DFT results

Q: What does BEEF-vdW give for PbGeO4 in No. 14?
A: The formation enthalpy is -1.11 eV/atom.

Task: estimate the r²SCAN result for V2Ti2CN3 in No. 6.
Answer: formation enthalpy -1.41 eV/atom

Q: What does GGA-PBEsol give for the lanthanum palladium aluminum germanide LaPdAl4Ge2 in No. 166?
A: The formation enthalpy is -0.58 eV/atom.

Q: What does MACE-MPA-0 (machine-learned potential) give for Li4KNBr2 in No. 166?
A: The formation enthalpy is -1.03 eV/atom.

Task: estimate the r2SCAN+D3(BJ) result for Mo2SSe3 in No. 12.
Answer: formation enthalpy -0.83 eV/atom

Task: estimate the r²SCAN result for Sr4GeTeI2 in No. 10.
Answer: formation enthalpy -1.58 eV/atom

Q: What does r2SCAN+rVV10 give for Pt2CuAl intermetallic in No. 47 (remark: doubtful: it includes the strain energy of another functional's geometry)?
A: The formation enthalpy is -0.74 eV/atom.

Q: What does BEEF-vdW give for the francium gallium bismuth oxide Fr2Ga2Bi2O in No. 12?
A: The formation enthalpy is -0.64 eV/atom.

Task: estimate the RPA@r2SCAN result for Li2CaTiO4 in I-42m.
Answer: formation enthalpy -2.89 eV/atom

Task: estimate the r²SCAN result for SiGe2S6 in No. 43.
Answer: formation enthalpy -0.54 eV/atom

Task: estimate the r²SCAN result for Sc2SeS2 in Fdd2.
Answer: formation enthalpy -2.14 eV/atom

Q: What does N12 give for Pt3AuInSn intermetallic in No. 156?
A: The formation enthalpy is -0.37 eV/atom.

Q: What does HSE give for PbCdAg2Se2Te2 in No. 42?
A: The formation enthalpy is -0.29 eV/atom.

Q: What does r²SCAN give for Ti2MnRu intermetallic in No. 225 (remark: doubtful)?
A: The formation enthalpy is -0.48 eV/atom.

Q: What does MACE-MPA-0 (machine-learned potential) give for ZrSi3CGe3 in Pmm2?
A: The formation enthalpy is 0.10 eV/atom.

Task: estimate the SevenNet-0 (machine-learned potential) result for NiAg4Cu2 intermetallic in No. 139.
Answer: formation enthalpy 0.21 eV/atom

Q: What does PET-OMat-S+D3(BJ) (machine-learned potential) give for the indium aluminum antimonide InAl5Sb6 in No. 21?
A: The formation enthalpy is -0.05 eV/atom.

Task: estimate the GGA-PBEsol result for NbPdGe in P-62m.
Answer: formation enthalpy -0.52 eV/atom

Q: What does PET-OMAD-S (machine-learned potential) give for YAuS2 in R-3m?
A: The formation enthalpy is -1.28 eV/atom.

Task: estimate the GGA-PBEsol result for the calcium aluminum indium oxide Ca2AlIn3O8 in No. 6.
Answer: formation enthalpy -2.23 eV/atom

Q: What does MS0 give for HfAuCuAl intermetallic in No. 216?
A: The formation enthalpy is -0.54 eV/atom.

Q: What does r2SCAN+SOC give for Ga2PBi in No. 122 (remark: doubtful: it includes the strain energy of another functional's geometry)?
A: The formation enthalpy is -0.19 eV/atom.

Q: What does HSE give for LiClF6 in No. 148 (remark: doubtful: it relaxed to a cell whose proportions differ from the given one's by over 8%)?
A: The formation enthalpy is -0.97 eV/atom.

Task: estimate the PET-OMat-S (machine-learned potential) result for the lithium silver ruthenium hydride LiAgRuH6 in No. 187.
Answer: formation enthalpy 0.15 eV/atom

Task: estimate the HSE result for Ga3BP4 in No. 25.
Answer: formation enthalpy -0.38 eV/atom

Task: estimate the HSE result for the silver boride Ag2B in No. 164.
Answer: formation enthalpy 0.29 eV/atom

Q: What does MACE-MPA-0 (machine-learned potential) give for Sn3Si3GeC3 in No. 8?
A: The formation enthalpy is 0.37 eV/atom.

Task: estimate the r²SCAN result for Sr2Ag3AuAl6 in P-6m2.
Answer: formation enthalpy -0.38 eV/atom

Task: estimate the GGA-PBEsol result for Sr4NaB3N6 in No. 229.
Answer: formation enthalpy -1.13 eV/atom

Task: estimate the DFT-LDA result for MnFe2Ni3 intermetallic in No. 10 (remark: doubtful: it includes the strain energy of another functional's geometry).
Answer: formation enthalpy 0.02 eV/atom

Q: What does HSE06+D3(BJ) give for Ga2SeS in No. 8 (remark: doubtful: it includes the strain energy of another functional's geometry)?
A: The formation enthalpy is -0.67 eV/atom.

Q: What does HSE give for CuGePS in R3m?
A: The formation enthalpy is -0.30 eV/atom.